DFT results

lead-tin yellow type I (Pb2SnO4) (P4_2/mbc) / r2SCAN+rVV10 / magnetization M: 0.00 μ_B/atom
TiTe (Pnma) / r²SCAN / magnetization M: 0.00 μ_B/atom
delafossite CoPdO2 (R-3m) / r²SCAN / magnetization M: 0.00 μ_B/atom
SrIn5O8 (F-43m) / r²SCAN / magnetization M: 0.00 μ_B/atom
Sr2Mg(BO3)2 (C2/m) / r2SCAN+rVV10 / magnetization M: 0.00 μ_B/atom
Th3P2N2 (R-3m) / rev-vdW-DF2 / magnetization M: 0.00 μ_B/atom
GaC3NH12 (R3m) / r2SCAN+rVV10 / magnetization M: 0.00 μ_B/atom
LaGaTe2 (Cmcm) / HSEsol / magnetization M: 0.00 μ_B/atom
Ag2HfF7 (C2/c) / r²SCAN (remark: the magnetic order is undecided) / magnetization M: 0.10 μ_B/atom
Mg2Ga2Se4S (P-3m1) / vdW-DF3-opt2 / magnetization M: 0.00 μ_B/atom
Cu2HgSiTe4 (I-42m) / HSE06+D3 / magnetization M: 0.00 μ_B/atom
PrFe4B4 (P4_2/n) / r²SCAN (remark: 4f moments left out) / magnetization M: 0.00 μ_B/atom
YNi4B (P6/mmm) / r²SCAN / magnetization M: 0.00 μ_B/atom
SrBiS2F (P4/nmm) / rev-vdW-DF2 / magnetization M: 0.00 μ_B/atom
NiInF6 (R-3) / r²SCAN (remark: the magnetic order is undecided) / magnetization M: 0.38 μ_B/atom
V5GaC2 (P6_3/mmc) / r2SCAN+rVV10 / magnetization M: 0.00 μ_B/atom
Sr4MgIn3 (Im-3m) / r²SCAN / magnetization M: 0.00 μ_B/atom
Cs3Mn3V4O16 (P-1) / r2SCAN+U (remark: the magnetic order is undecided) / magnetization M: 0.46 μ_B/atom
MoGeSi (P3_212) / r²SCAN / magnetization M: 0.00 μ_B/atom
Y3BeGe2 (Pnma) / r2SCAN+rVV10 (remark: the magnetic order is undecided) / magnetization M: 0.17 μ_B/atom
BaZn(BO3)F (P-6) / r²SCAN / magnetization M: 0.00 μ_B/atom
delafossite CuScO2 (R-3m) / HSE / magnetization M: 0.00 μ_B/atom
Bi2O2(TeO3) (Aem2) / r2SCAN+D4 / magnetization M: 0.00 μ_B/atom
Ba5Sb3 (P6_3/mcm) / r²SCAN (remark: the magnetic order is undecided) / magnetization M: 0.12 μ_B/atom
Lu2Ru (I4/mcm) / r²SCAN / magnetization M: 0.00 μ_B/atom
ScInS3 (Cmc21) / r2SCAN+rVV10 / magnetization M: 0.00 μ_B/atom
FeSi-type RhSn / r²SCAN / magnetization M: 0.00 μ_B/atom
Hg4GeS6 (Cc) / r²SCAN / magnetization M: 0.00 μ_B/atom
BaSr2UN4 (Fmm2) / r²SCAN / magnetization M: 0.00 μ_B/atom
Fe13Sn2 (P-1) / r²SCAN / magnetization M: 2.27 μ_B/atom
InSiSb (Imm2) / r2SCAN+rVV10 / magnetization M: 0.00 μ_B/atom
Ba2GeP2 (P2_1/c) / HSE06+D3 / magnetization M: 0.00 μ_B/atom